Calculated properties

DFT-r2SCAN run on zincblende gallium arsenide, beryllium-on-gallium substitution (Be_Ga), in the q = -1 charge state (remark: such values missed their lab check; one k-point can split like atoms by about 0.3 eV) finished: initial-state As 3d core-level binding-energy shift relative to the perfect crystal, averaged over 4 atoms 2.3 Å from the defect center = -0.49 eV